Computed values

InMn3C (No. 221)
functional: GGA-PBE
DOS within ~0.2 eV of EF: 0.790 states/eV per atom
spin polarization near the Fermi level: -25.94 %
maximum spin magnetic moment on a single atom: 2.973 μB

NaCl-type MgSe, (111) plane strained biaxially by +1.2%
functional: GGA-PBEsol
theoretical bandgap: 1.6 eV
expt.: unstrained MgSe (zinc blende, F-43m): band gap = 4.05 eV (300 K)